MACE-MPA-0 (machine-learned potential) gives AlC2Ta2Zr (space group P63mc) a single-crystal elastic constant C44 of 125.4 GPa, a Poisson's ratio (Hill) of 0.252, an aggregate compressional wave velocity VP of 6.006 km s⁻¹, a polycrystalline shear wave velocity of 3.460 km s⁻¹ and an elastic-constant Debye temperature TD of 475.4 K.
DFT (PBEsol) gives CuNiRuTa (space group Pmmm) an aggregate compressional wave velocity VP of 5.525 km s⁻¹, a polycrystalline shear wave velocity of 2.932 km s⁻¹ and an elastic-constant Debye temperature TD of 414.7 K.
HSE06+D3(BJ) gives YBi3S4Se2 (space group Pm) a ΔHf of -0.92 eV/atom.
PET-MAD-S 1.6 (machine-learned potential) predicts that BaLiSb (space group P4/nmm) has a bulk elastic modulus of 31 GPa.
r2SCAN+SOC gives WRu2Ni (space group I4/mmm) a D(E) averaged from about 0.2 eV below to about 0.2 eV above EF of 1.028 states/eV per atom.
DFT (PBEsol) gives Pt3Si2Zr (space group P6/mmm) a ΔHf of -0.67 eV/atom.
DFT (PBEsol) predicts that HfNNb2 (space group P4/nmm) has a D(E) averaged from about 0.2 eV below to about 0.2 eV above EF of 0.779 states/eV per atom, an arithmetic mean of the Voigt and Reuss shear moduli of 65.72 GPa, a VRH Young's modulus of 178.6 GPa, a single-crystal elastic constant C11 of 291.9 GPa, a single-crystal elastic constant C12 of 169.9 GPa and a single-crystal elastic constant C13 of 161.2 GPa.
PET-OMat-S (machine-learned potential) predicts that platinum (space group R-3m) has an energy relative to the face-centred cubic (fcc) structure of 37.11 meV atom⁻¹.
DFT (PBEsol) gives ordered Ga0.5Al0.5BN2 (space group R3m) (at 3 GPa) (remark: without LO-TO splitting) a highest optical phonon frequency at Γ of 1158 cm⁻¹.
HSE12 predicts that Ge2PbSn (space group Pmc21) has a lowest q = 0 optical phonon frequency ν_opt (minus sign if imaginary) of 31.54 cm⁻¹.
DFT (r2SCAN) gives Cd2S3Se3Zn4 (space group P3m1) (+1% biaxial strain in the (10-10) plane, other dimensions held) a lowest q = 0 optical phonon frequency ν_opt (minus sign if imaginary) of 28.31 cm⁻¹.
DFT (r2SCAN) gives Cr2Mn (space group Cmcm) (+1.6% biaxial strain in the (010) plane) a unit-cell parameter a of 2.853 Å, a lattice parameter b of 11.72 Å, a unit-cell edge length c of 4.039 Å, a density ρ of 7.819 g cm⁻³, an average nearest-neighbor distance ⟨dNN⟩ of 2.389 Å and a distance from manganese to the closest atom in its first coordination shell of 2.413 Å.